Computed values

When the 12 non-hydroxyl O atoms (those within 4 Å of the defect) at interstitial H (charge -1; as a hydroxyl; nearest metals Zn at 2.5 Å, Ga at 2.5 Å, Ga at 2.6 Å, Zn at 2.9 Å and Ga at 3.1 Å) in amorphous oxide with a metal composition of In:Ga:Zn = 1:2:1 is calculated with DFT (r2SCAN) (remark: not checked against measurements; a learned potential made the glass; it may ionize in a larger cell; metals trap two of the electrons, and in HSE06 such forms are almost never as stable as charge +1; includes a lasting rearrangement of the glass; without the cell's charged background, about 0.2 eV higher per unit of positive charge), the mean O 1s binding energy shift in the initial-state approximation, relative to the same atoms without the defect is -0.32 eV. We ran rev-vdW-DF2 on the band of the symmetric Co-Mo stretch of Mo bonded to three Cl, five Co and O (mixed with the motion of the slab's own bonds; one mode per cell) at the reacting site after the step MoOCl4 → MoOCl3* + Cl* on bare Co(0001) (0.8 nm² cell) (remark: such values missed their lab check in r2SCAN+rVV10; the product may have lower forms; less sure, as it couples to atoms that were held) and found that its ω_harm is 327 1/cm.